Computed values

(11-20) rhombohedral Li2HCl surface (space group #166), thickness t = 8.3 Å
functional: r²SCAN
surface energy: 0.35 J/m2